Simulation summary

single TaOF2 sheet adopting the NbOI2 crystal structure, optimized after seeding polar displacements | r2SCAN+rVV10 (remark: not checked against measurements; it has no polar well; another form is lower than the polar one) | vacuum-aligned VBM at S (upper-side vacuum) -5.947 eV | CBM at Γ vs. vacuum (top surface) -5.325 eV
SnS-type monolayer PbSnSe2 with Sn and Se in the upper half and Pb and Se in the lower half, optimized after seeding polar displacements | DFT-LDA (remark: not checked against measurements; it has no polar well) | Ev vs. top-surface vacuum level -4.562 eV | conduction-band minimum (CBM) measured from the upper-surface vacuum level -3.801 eV
bilayer of H-MoSeTe (Se-Mo-Te from the bottom) in AbA CaC stacking, anion positions in capital letters, lowest atomic plane first | rev-vdW-DF2 (remark: not checked against measurements) | Ev vs. top-surface vacuum level -4.382 eV | conduction-band minimum (CBM) measured from the upper-surface vacuum level -3.657 eV
bilayer of ZrSSe (S-Zr-Se from the bottom) on ZrSSe (Se-Zr-S from the bottom) in AcB CbA stacking, anion positions in capital letters, lowest atomic plane first | rev-vdW-DF2 with spin-orbit coupling (remark: not checked against measurements) | E_VBM(Γ) − E_vac (top side) -5.872 eV | contribution of layer 1 from the bottom to the valence band maximum 50 % | contribution of layer 2 from the bottom to the valence band maximum 50 % | EC(M) − E_vac,top -5.534 eV | share of the CBM partial charge density in layer 1 from the bottom 50 % | share of the CBM partial charge density in layer 2 from the bottom 50 %
parallel bilayer of GaSe-type GaTe in AbbA BccB stacking, anion positions in capital letters, lowest atomic plane first | HSE06 on r2SCAN+rVV10 geometries (remark: not checked against measurements) | E_VBM − E_vac (top-side vacuum, k at 0.12 of Γ→K) -5.351 eV | contribution of layer 1 from the bottom to the valence band maximum 48 % | contribution of layer 2 from the bottom to the valence band maximum 52 % | EC(M) − E_vac,top -3.690 eV | share of the CBM partial charge density in layer 1 from the bottom 66 % | share of the CBM partial charge density in layer 2 from the bottom 34 %
bilayer of GaSe-type GaInTe2 (Te-Ga-In-Te from the bottom) on GaSe-type GaInTe2 (Te-In-Ga-Te from the bottom) in AbbA BccB stacking, anion positions in capital letters, lowest atomic plane first | DFT-LDA (remark: not checked against measurements) | Ev vs. top-surface vacuum level -5.168 eV | conduction-band minimum (CBM) measured from the upper-surface vacuum level -4.417 eV
CuSbP2Se6 monolayer with the CuInP2S6 prototype structure, relaxed from a polar start, dipole up | DFT (PBEsol) (remark: not checked against measurements; another form is lower than the polar one) | Ev vs. top-surface vacuum level -5.214 eV | conduction-band minimum (CBM) measured from the upper-surface vacuum level -4.156 eV
parallel bilayer of GaSe-type InTe in AbbA BccB stacking, anion positions in capital letters, lowest atomic plane first | HSE06 on r2SCAN+rVV10 geometries (remark: not checked against measurements) | E_VBM − E_vac (top-side vacuum, k at 0.12 of Γ→K) -5.501 eV | contribution of layer 1 from the bottom to the valence band maximum 49 % | contribution of layer 2 from the bottom to the valence band maximum 51 % | CBM at Γ vs. vacuum (top surface) -3.768 eV | share of the CBM partial charge density in layer 1 from the bottom 50 % | share of the CBM partial charge density in layer 2 from the bottom 50 %
a CuInP2S6-type monolayer of AgLaP2Se6, relaxed from a polar start, dipole pointing down | PBEsol with spin-orbit coupling (remark: not checked against measurements) | E_VBM(Γ) − E_vac (top side) -5.782 eV | CBM at Γ vs. vacuum (top surface) -4.210 eV
antiparallel bilayer of Bi2SeTe2 in AbCaB CbAcB stacking, anion positions in capital letters, lowest atomic plane first | rev-vdW-DF2 (remark: not checked against measurements) | Ev vs. top-surface vacuum level -5.321 eV | conduction-band minimum (CBM) measured from the upper-surface vacuum level -4.745 eV
few-layer MoS2 (N = 6) with AbA BcB CaC BcB AbA BcB stacking, anion positions in capital letters, lowest atomic plane first | HSE06 on r2SCAN+rVV10 geometries (remark: not checked against measurements) | E_VBM(Γ) − E_vac (top side) -5.727 eV | contribution of layer 1 from the bottom to the valence band maximum 3 % | contribution of layer 2 from the bottom to the valence band maximum 20 % | contribution of layer 3 from the bottom to the valence band maximum 39 % | contribution of layer 4 from the bottom to the valence band maximum 27 % | contribution of layer 5 from the bottom to the valence band maximum 9 %
an α-In2Se3-type monolayer of AlGaSe2Te (Se-Al-Te-Ga-Se from the bottom), relaxed from a polar start, fourfold metal below and sixfold above | PBEsol with spin-orbit coupling (remark: not checked against measurements; rough, as the gap is nearly or fully closed; the polar form is unstable; another form is lower than the polar one) | E_VBM − E_vac (top-side vacuum, k at 0.04 of Γ→K) -4.658 eV | EC(M) − E_vac,top -5.114 eV